DFT results

We ran DFT-LDA on perovskite SrTiO3 with 1 La for Sr and 1 Na for Sr in 8 formula units (lowest arrangement found, stress-free, space group P-4m2, pseudocubic axes a ≤ b ≤ c) (remark: the same calculation in PBEsol on the r2SCAN+rVV10 structure missed its lab check) and found that its electronic contribution to the permittivity along a is 6.37, its ion-clamped dielectric constant along b is 6.37 and its optical dielectric constant along the c axis is 6.34.

We ran a collision-limit estimate on PBE0-D3(BJ) on the gas-phase reaction WCl5(NMe3) → WCl5 + NMe3 (remark: not checked against measurements; spin-orbit coupling is treated only roughly) and found that its maximum possible log10 k∞ at 200 °C, k∞ in s⁻¹ is 8.3, its maximum possible log10 k∞ at 300 °C, k∞ in s⁻¹ is 10.0 and its maximum possible log10 k∞ at 400 °C, k∞ in s⁻¹ is 11.2.

When a single Ir adatom on bare InAs(110) is calculated with rev-vdW-DF2 (remark: the same calculation in r2SCAN+rVV10 missed its lab check on barriers; the adatom is metastable, as it's lower once it enters or rearranges the surface; it may sink or react before it hops; it lies within the top layers, so is no ordinary adatom), the surface migration energy by the hopping mechanism, second easiest direction is 2.010 eV.

When a Co-for-Ni substitution (CoNi) in orthorhombic Ni2Si (space group No. 62) (Wyckoff 4c site of Ni, shortest interatomic distance 2.29 Å (to Si)) is calculated with r²SCAN (remark: not checked against measurements), the formation energy relative to the most stable Co site in the extreme Ni-rich limit, where a native defect has zero formation energy is 0.20 eV, the formation energy relative to the most stable Co site in the extreme Si-rich limit, where a native defect has zero formation energy is 0.00 eV and the ΔEf relative to the most stable Co site (midpoint chemical potentials) is 0.00 eV.

We ran LAK on r2SCAN geometries on an O atom (bonded to 4 Zn; 3.11 Å from the defect) at an O vacancy holding one H (charge -1; as H on metal; the missing O was bonded to 1 Ga and 2 Zn; nearest metals Zn at 1.6 Å, Zn at 1.7 Å, Zn at 2.1 Å, Zn at 2.2 Å and Zn at 3.3 Å) in amorphous In-Ga-Zn oxide (In:Ga:Zn = 1:1:4) (remark: such values missed their lab check; a learned potential made the glass; it may ionize in a larger cell; metals trap two of the electrons, and in HSE06 such forms are almost never as stable as charge +1; includes a lasting rearrangement of the glass) and found that its oxygen-17 quadrupolar coupling C_Q is 3.12 MHz.

When a surface Al atom (bonded to 6 Ru and 2 Al, and to F of the adsorbate; level with the adsorbate-free surface's top heavy atom; one of 2 alike) beside reacted NF3 (split into N (on Al and Ru) and 3 × F (on Al and Ru)) on clean RuAl(110) (adsorbate coverage of 1.00 per nm²) is calculated with r2SCAN on r2SCAN+rVV10 geometries (remark: other products may be lower), the ground-state q_Bader(Al) is 2.03 e and the Bader charge of Al with the core hole (hole charge included) is 0.89 e.

We ran r²SCAN on the Σ97 (5 5 12)[1-10] symmetric tilt grain boundary in bcc Ta (remark: this method missed its lab check; may depend on the cell's size) and found that its grain boundary energy is 0.918 J m-2 and its grain boundary excess volume per unit area is 0.18 Å.

When a surface Co atom (bonded to 6 Si, and to S of the adsorbate; level with the adsorbate-free surface's top heavy atom) beside reacted SF6 (split into F3S (on Co) and 3 × F (on Si)) on bare CoSi2(111), ending in a Si-Co-Si trilayer (coverage 0.91 per nm²) is calculated with r2SCAN ΔSCF on r2SCAN+rVV10 geometries (remark: its lab check passed, but had no case like this; its calibration, in a metal, may not carry over; other products may be lower), the EB(Co 2p3/2) (EF = 0, calibrated to one experimental line) is 779.41 eV.

When hexagonal GaN (space group No. 186) (wurtzite-type, sheared along [-1-123] on (11-22) with the remaining stresses relaxed to zero) is calculated with r²SCAN, the relative change in shear-plane spacing at 21% shear strain is 3.5 %, the relative change in shear-plane spacing at 24.5% shear strain is 4.3 %, the relative change in shear-plane spacing at 28% shear strain is 4.9 %, the relative change in shear-plane spacing at 29.8% shear strain is 5.2 % and the relative change in shear-plane spacing at 31.5% shear strain is 5.4 %.

When the reaction [C4H8O]H* + Ru(EtCp)2 → [C4H8O]Ru(EtCp)* + EtCpH (Ru(EtCp)2 = bis(ethylcyclopentadienyl)ruthenium) at a full inhibitor layer of butanal (bound by butanal + H* → C4H9O*; 3.0 per nm²), less one molecule per cell, on hydroxylated m-ZrO2(-111) with 4.5 bridging OH/nm² (A = 1.33 nm² per cell) is calculated with r2SCAN+rVV10 (remark: not checked against measurements), the energy change of reaction from isolated reactants to adsorbed products is 1.15 eV.

When the aqueous-phase oxidation of SiF3-Si(SiH3)3 (a model cluster for silicon) by HO2⁻ at the Si-Si bond (with 3 extra water molecules treated explicitly, 1 mol L⁻¹ etchant, oxidation via a multistep mechanism) is calculated with ωB97M-V/C-PCM//B3LYP-D4 (remark: this method missed its lab check), the free energy of the pre-reaction complex with respect to the isolated reactants at 25 °C is 22.6 kJ/mol, the Gibbs energy of the addition intermediate at 25 °C measured from the isolated reactants is -65.2 kJ/mol, the Gibbs energy of the second transition state relative to the separated reactants (2 Si-O bonds form, Si-Si breaks, O-O breaks and 2 H transfers, 25 °C) is -27.7 kJ/mol and the ΔG(separated reactants → product complex) at 25 °C is -581.5 kJ/mol.

We ran HSE06 on r2SCAN geometries on an O atom (bonded to 2 Ga and 1 Zn; 2.80 Å from the defect) at an O vacancy holding one H (charge +1; as H on metal; the missing O was bonded to 1 In, 1 Ga and 2 Zn; nearest metals Ga at 1.7 Å, In at 2.2 Å, Zn at 2.9 Å, Zn at 3.0 Å and Zn at 3.0 Å) in In-Ga-Zn oxide (amorphous, 3:1:2 metal atomic ratio) (remark: such values missed their lab check; a learned potential made the glass; includes a lasting rearrangement of the glass) and found that its oxygen-17 quadrupolar coupling C_Q is 4.19 MHz.

When a Zn atom (bonded to 4 O; 3.54 Å from the defect) at an O vacancy holding two H (charge 0; as two H on metals; the missing O was bonded to 2 In, 1 Ga and 1 Zn; nearest metals Zn at 2.0 Å, Ga at 2.4 Å, In at 2.5 Å, In at 2.5 Å and Ga at 3.3 Å) in amorphous InGaZnO4 of low density (4.75 g/cm³) is calculated with r²SCAN (remark: not checked against measurements; a learned potential made the glass; with the core hole its sign may differ), the initial-state chemical shift of the Zn 1s binding energy from its mean in the defect-free film is -0.21 eV and the initial-state Zn 1s core-level binding energy shift relative to the same atom in the defect-free structure is -0.27 eV.

When Al(N(CH3)3) adsorbed on Rh(111) precovered with 9.9 AlCl per nm² (in-plane cell area 1.01 nm²) is calculated with optB88-vdW//rev-vdW-DF2 (remark: the same calculation in rev-vdW-DF2 missed its lab check on clean surfaces; an adsorbed state may be short-lived; it binds differently on the clean surface), the change in adsorption energy relative to the clean surface (positive = weaker binding) is 2.49 eV.

We ran rev-vdW-DF2 on a single Ag adatom on one-layer MoS2 (remark: the same calculation in r2SCAN+rVV10 missed its lab check on barriers) and found that its surface migration energy by the hopping mechanism, easiest direction is 0.059 eV.

When O⁻ formation via the gas-phase ion-pair process WO + e → O⁻ + W⁺ + e is calculated with PBE0-D3(BJ)//ωB97X-D3(BJ) (remark: not checked against measurements; includes a large, rough spin-orbit shift; a ground state's spin is unsure), the thermochemical threshold at 0 K is 13.25 eV.

When the reaction AlH(Cp)* → AlH* + (Cp)* on Al/Ir-terminated IrAl(110) is calculated with optB88-vdW//rev-vdW-DF2 (remark: this method puts whole depositions too far uphill), the surface reaction energy ΔE, each adsorbate in its own cell is 0.10 eV.

We ran HSE06 on r2SCAN+rVV10 geometries on monoclinic (P21/c) ZrO2 with Ca on 3.12% of the cation sites and compensating vacancies on 1.56% of the O sites (clamped to the polar phase's (001) plane at -3% biaxial strain, in its own lowest orientation, one quasi-random Zr31CaO63 cell) (remark: not checked against measurements) and found that its energy above the polar Pca2_1 film is -39.4 meV per formula unit.

When a surface O atom (bonded to 3 Ru, and to Ru of the adsorbate; 0.1 Å above the adsorbate-free surface's top heavy atom) beside the adsorbed product of the step Ru(EtCp)2 → Ru(EtCp)* + EtCp* on Ru(0001)-(2×2) with 0.25 ML of O in hcp sites (adsorbate coverage of 0.99 per nm²) is calculated with r2SCAN ΔSCF on r2SCAN+rVV10 geometries (remark: its lab check passed, but had no case like this; the product may have lower forms), the EB(O 1s) (EF = 0, calibrated to one experimental line) is 530.46 eV.

When perovskite SrTiO3 with 1 Ti for Sr and 1 Sr vacancy in 8 formula units (lowest arrangement found, stress-free, space group Pm, pseudocubic axes a ≤ b ≤ c) is calculated with DFT-LDA (remark: the same calculation in PBEsol on the r2SCAN+rVV10 structure missed its lab check; functionals give different space groups), the electronic contribution to the permittivity along a is 6.04, the ion-clamped dielectric constant along b is 6.14 and the optical dielectric constant along the c axis is 5.55.

When atomic H on the stepped Mo(321) surface (hydrogen overlayer of 14.4 atoms/nm² (8 per cell), most loosely bound atom at its most stable binding site, others left adsorbed) is calculated with rev-vdW-DF2, the lowest of the three vibrational frequencies of H (host atoms fixed) is 570 1/cm, the middle of the three vibrational frequencies of H (host atoms fixed) is 875 1/cm and the frozen-host frequency of the hardest of the three vibrational modes of the hydrogen atom is 1270 1/cm.

When Si0.5Ge0.5(100), with OH on each dimer's Si and H on its Ge, on alternate sides of the row, after replacing 0.8 OH per nm² by F (1.23 nm² cell) is calculated with RPBE//r2SCAN+rVV10 (remark: one random arrangement of the alloy; r2SCAN+rVV10 missed its lab check on level shifts), the E_vac(modified) − E_vac(unmodified), each relative to the potential deep in the slab is 0.21 eV.

When loss of neutral SiH3 on electron ionization of gas-phase Sn(SiH3) to leave Sn⁺ and 2 free electrons is calculated with B2GP-PLYP-D3(BJ)//ωB97X-D3(BJ) (remark: not checked against measurements), the thermochemical threshold at 0 K is 9.24 eV.

When the precursor complex in the gas-phase ligand metathesis of PtCl2(CO)2 with SiH3N(CH3)2 yielding Pt(N(CH3)2)Cl(CO)2 and SiH3Cl (singlet state) is calculated with PBE0-D3(BJ)//ωB97X-D3(BJ) (remark: not checked against measurements), the enthalpy relative to the separated reactants at 298 K is -28.3 kJ/mol.